DFT results

C_Si at the coincidence-site-lattice interface between Si-terminated NiSi2(111) and O-terminated α-quartz SiO2(0001), most stable site, one solute atom per 0.88 nm², matched at 7:4 surface cells, rotated by 19.1°, SiO2 strained by 2.4% and 2.4% by r²SCAN (remark: an idealized interface, with no sites tried inside the SiO2; the partner has distorted) -> minimum C-Si distance from the solute 1.99 angstrom, minimum C-Ni distance from the solute 2.27 angstrom, net atomic charge of the C solute (Bader) -2.28 e, atomic volume of the C solute (Voronoi) 12.1 Å^3